Computed values

Calculations on normal spinel magnesium aluminum oxide (temperature: 300) with HSE06 yield a BTE-calculated κ_latt in the direction of easiest heat flow at room temperature (DFT-HSE06) of 36.16 W/mK, a Tr(κL)/3 of the isotope-pure crystal at room temperature from the phonon Boltzmann equation with HSE06 of 36.59 W/mK, a fractional four-phonon scattering rate Γ4/Γ_tot of heat-carrying phonons at room temperature from the HSE06 Boltzmann transport equation (BTE) of 2.6 %, a phonon MFP at 50% of cumulative κL at room temperature from the HSE06 Boltzmann transport equation of 88.3 nm, a κph(300 K) along a from HSE06 Boltzmann transport calculations of 36.16 W/mK and a κph,b (300 K, HSE06 BTE) of 36.16 W/mK. When it is measured, the thermal conductivity is 14.6 W/(m K) (spinel, 298 K).
With HSE06, we obtain for ordered Cd0.75Zn0.25Te (I-42m, tetragonal) (temperature: 300) a BTE-calculated κ_latt in the direction of easiest heat flow at room temperature (DFT-HSE06) of 5.41 W/mK, a Tr(κL)/3 of the isotope-pure crystal at room temperature from the phonon Boltzmann equation with HSE06 of 5.34 W/mK, a fractional four-phonon scattering rate Γ4/Γ_tot of heat-carrying phonons at room temperature from the HSE06 Boltzmann transport equation (BTE) of 19.9 %, a phonon MFP at 50% of cumulative κL at room temperature from the HSE06 Boltzmann transport equation of 167.1 nm, a κph(300 K) along a from HSE06 Boltzmann transport calculations of 5.41 W/mK and a κph,b (300 K, HSE06 BTE) of 5.41 W/mK.